| formula | symmetry | system | method | result | expt. |
|---|---|---|---|---|---|
| Ba$_3$Nb$_{16}$O$_{23}$ | #65 | - | r²SCAN | enthalpy of formation -2.6 eV per atom | - |
| CsYZnTe$_3$ | #63 | - | AMSET without the carriers' screening of phonons (r2SCAN's bands fitted to HSE06's, with spin-orbit coupling) | AMSET-calculated hole mobility μ$_h$ at 900 K 7 cm²/(V s); maximum p-type power factor at 900 K from AMSET 3.9 μW/(cm K²); Seebeck coefficient calculated with AMSET at 900 K and a hole concentration of 10¹⁹ cm⁻³ 387 uV/K; peak p-type ZT at 900 K with an assumed lattice thermal conductivity 0.30; AMSET hole mobility along the second-best axis at 900 K 5 cm²/(V s); polar optical phonon scattering rate of holes in the pure crystal at 900 K 414.8 per ps | - |
| ZrTi3C4 | Cmmm | - | r²SCAN | charge-current spin polarization P$_j$ (majority spin positive) 0.00 %; minimum plasma energy ħω_p over all directions 3.44 eV; ħω_p (largest principal component) 3.62 eV; ρλ product 26.5 10⁻¹⁶ Ω m²; resistivity–mean free path product along the most favorable axis 23.9 10⁻¹⁶ Ω m²; resistivity scaling figure of merit ρ$_0$ × λ (worst axis) 28.9 10⁻¹⁶ Ω m² | - |
| CsTeSe3 | P21/c | - | r2SCAN's bands fitted to HSE06's (with spin-orbit coupling) | band gap used in the calculation (HSE06 with spin-orbit coupling) 1.27 eV | - |
| TlAgCdTe$_3$ | #8 | temperature: 300 | HSE | HSE06 lattice thermal conductivity κ$_{lat}$ in the c direction at 300 K from the phonon Boltzmann equation 1.85 W/(m K) | - |
| Hf$_4$ZrC$_4$ | #2 | - | r²SCAN | second-highest principal plasma energy divided by the highest 0.84; solar absorptance α$_s$ (flat surface) 52 %; visible light transmission (VLT) at 200 nm film thickness 0.00 %; plasmonic quality factor −ε$_1$/ε$_2$ at 555 nm 0.00; reflectivity R(λ = 555 nm) 43 %; variation of reflectance R with polarisation at 555 nm 3 points | - |
| TbMn$_6$Sn$_4$Ge$_2$ | #191 | (0001) surface plane | r²SCAN | specific surface energy 0.8 J/m^2 | - |
| La$_2$ZnO$_4$ | #62 | - | HSE | cell volume per atom 17 Å3/atom | - |
| AgCuCdSnS4 | I-4 | - | HSE | enthalpy of formation -0.5 eV per atom | - |
| SrNi4O8 | R-3m | - | r2SCANh | calculated minimum vertical gap between the valence and conduction bands 1.20 eV; theoretical density 4.56 g/cm^3; energy relative to competing phases 37 meV per atom | - |
| Ac6NpO12 | R-3 | - | HSE | calculated minimum vertical gap between the valence and conduction bands 3.68 eV; calculated band gap with SOC 3.32 eV | - |
| Mn$_2$Pd$_5$Zn | #55 | (201) surface plane | r²SCAN | specific surface energy 1.5 J/m^2 | - |
| Zn2GeTe4 | I-42m | - | HSE | calculated minimum vertical gap between the valence and conduction bands 1.62 eV | - |
| Zr$_4$Al$_2$S | #122 | - | r²SCAN | theoretical density 5.43 g/cm^3; energy relative to competing phases 167 meV per atom; cohesive energy 5.41 eV per atom; density of states at the Fermi level 0.63 per eV per atom | - |
| SnNb2O6 | C2/c | - | r²SCAN | ω$_{max}$(Γ) without LO-TO splitting 893 cm-1; fraction of the full-spectrum IR intensity in the strongest line between 770 and 1250 cm⁻¹ 2 %; integrated intensity of the strongest infrared band in the 770–1250 cm⁻¹ region 337 km/mol per formula unit; volume-normalized sum of IR mode intensities from 770 to 1250 cm⁻¹ 2.87 km/mol per Å³; frequency of the most intense IR-active phonon from 770 to 1250 cm⁻¹ 860 cm-1 | - |
| antifluorite Mg$_2$Ge | - | - | r²SCAN | maximum directional lattice thermal conductivity at 300 K from the Boltzmann transport equation with r2SCAN 10.15 W/(m K) | - |
| HfZr | #187 | - | Eliashberg theory (on r2SCAN's linear response, with PBEsol's spin-orbit correction) | product λ⟨ω²⟩ of EPC constant and mean square phonon frequency in r2SCAN, with any SOC correction 95 meV²; ω$_{log}$ (r2SCAN, with any SOC correction) 12.3 meV | - |
| CuHg$_2$InS$_4$ | #31 | (010) surface plane | r²SCAN | specific surface energy 0.2 J/m^2 | - |
| RbTl$_2$Sn$_2$ | #139 | (211) surface plane | r2SCAN+rVV10 | vacuum work function 3.5 eV | - |
| epsilon-TiO | - | - | r2SCAN, from the Fermi surface | average Drude plasma frequency 1.91 eV | - |
| Cu$_2$MgSiS$_4$ | #31 | - | r²SCAN | theoretical density 3.43 g/cm^3; energy relative to competing phases 2 meV per atom; cohesive energy 4.09 eV per atom | density = 3.392 g/cm³ (orthorhombic, from X-ray cell) |
| Ca$_3$InN | #221 | - | r²SCAN | enthalpy of formation -0.8 eV per atom | - |
| chalcopyrite ZnSnP$_2$ | - | - | r2SCAN, quasi-harmonic to first order | α$_c$ (300 K, r²SCAN) 6.4 ppm/°C | - |
| Cs$_3$MoF$_6$ | #225 | - | HSE06 with independent particles | Abbe number from the HSE06 band structure 73.2; electronic contribution to the relative permittivity from HSE06 bands at the independent-particle level 2.30; α$_{HSE06}$(193 nm) 1.789 per μm | - |
| CaAs2O6 | P63/mcm | - | r²SCAN | total magnetic moment per atom 0.0 μ_B/atom | - |
| Rb$_3$GaO$_3$ | #12 | - | r2SCANh | total magnetic moment per atom 0.0 μ_B/atom | - |
| LaFeTeO$_6$ | #163 | - | Boltzmann equation in r2SCAN | r2SCAN BTE coherent share of κ$_{lat}$ at 300 K 6.56 %; average frequency-normalised phonon linewidth at 300 K (Boltzmann transport, r2SCAN) 1.66 % | - |
| CuSi2P3 | Cc | - | full matrix elements in PBEsol, on HSE06's bands | μ$_e$ from full e–ph matrix elements 450 cm²/(V s) | - |
| chalcopyrite LiAlTe$_2$ | - | - | r2SCAN+rVV10 | enthalpy of formation -0.8 eV per atom | - |
| Cu3TaTe3S | R3m | gap: own, wavelength: 589, thickness: 500 | r2SCAN with independent particles and HSEsol's gap, at long wavelengths | long-wavelength refractive index (IPA) 2.875; zero-frequency birefringence at the independent-particle level 0.124 | - |
| Bi$_6$MoO$_{12}$ | #4 | - | r2SCANh | ε$_∞$ 4.83; frequency of the lowest-lying optic mode at the zone centre 32 cm-1; frequency of the highest optical mode at the Γ point (LO–TO splitting included) 923 cm-1 | - |
| Hf$_2$ZrGe$_2$ | #127 | - | r2SCAN, at 300 K with vibrations | phonon-corrected volume V at 300 K from the r2SCAN meta-GGA 19.15 Å3/atom | - |